Task: estimate the HSE06 on r²SCAN geometries result for a Ga atom (bonded to 4 O; 2.08 Å from the defect) at an O vacancy (charge +2; the missing O was bonded to 1 In, 2 Ga and 1 Zn; nearest metals Ga at 2.1 Å, Ga at 2.2 Å, In at 2.5 Å, Zn at 2.8 Å and Ga at 3.7 Å) in amorphous InGaZnO₄ with a low mass density of 5.53 g cm⁻³ (remark: such values missed their lab check; a learned potential made the glass).
Answer: nuclear quadrupole coupling constant C_Q of ⁷¹Ga 25.7 MHz